Calculated properties

* a-C:H (67 at.% C and 33 at.% H, mass density 2.789 g cm⁻³): r2SCAN+rVV10 (remark: a learned potential made the glass) Young's modulus 553 GPa, mean coordination 3.78, mean bond length 1.498 Å, formation energy 0.360 eV/atom, pressure 35 GPa